Within PET-OMat-S+D3(BJ) (machine-learned potential), a substitutional P impurity in a sheet of C (1-in-32 replacement) is found to have a substitution energy of 2.63 eV.

Within DFT (r2SCAN), tetragonal ordered TiPtSi0.5Ge0.5 [P-4m2] is found to have a lattice constant a of 4.175 Å and a lattice constant c of 5.912 Å.

Bi substituting for Mg (6-fold site) in Mg2Sn3O8 [P63mc] (1 in 4) was studied in DFT (r2SCAN), where its lattice constant a equals 6.339 Å, its lattice constant c equals 9.892 Å, its mean distance from the doped site to its 6 nearest neighbours equals 2.365 Å and its change in volume per atom equals 9.191 %.

The (0001) surface of W3Re [R-3m] (3.6 Å film) was studied in EAM (force field), where its surface energy equals 3.07 J/m².

Within MEAM (force field), Mn2Fe3 [Immm] is found to have a lowest optical phonon at the zone centre (negative if imaginary) of 73.70 cm⁻¹.

Li substituting for Ag (next to 1 Ag, 7 Cu and 4 Sn) in AuAg3Cu8Sn4 [Cm] (1 in 6) was studied in DFT (PBE), where its density of states within about 0.4 eV of the Fermi level equals 0.296 states/eV per atom.

Within hybrid DFT (HSE06), N replacing O (site 1 of 8) in trigonal ordered Mg0.5Zn0.5O [P3m1] (doped with 12.5% nitrogen) is found to have a calculated widest gap near the Fermi level of 1.459 eV and a calculated gap between filled and empty levels of 0.000 eV. Experiment gives Mg0.5Zn0.5O (alloy) a band gap of 4.5 eV (film).

Within rev-vdW-DF2, a neutral Hf vacancy (next to 6 S) in trigonal Hf2ZrS3Se3 [P3m1] (36 atoms per supercell) (remark: doubtful) is found to have a net spin moment of the cell of 0.368 μB and a largest spin moment on one atom of 0.054 μB.